Computed values

Ba₅GeSb₂ (Pnma, orthorhombic) / r2SCAN+rVV10 / mean electron mass 0.83 m_e
La₂MgSnO₆ (lanthanum magnesium tin oxide) (R3̄, rhombohedral) / HSE06 hybrid DFT / calculated band gap 5.99 eV
intermetallic Y₃Ni₄Al₂ (C2/m, monoclinic) / r2SCAN meta-GGA / mean Bader basin volume (Y) 16.3 Å³ / mean Bader basin volume (Ni) 21.9 Å³ / mean Bader basin volume (Al) 12.4 Å³
intermetallic SrZnIn₃ (Cmcm, orthorhombic) / r2SCAN meta-GGA / width of hyperbolic range 0.06 eV / mean interband ε2 from 800 to 2500 nm 24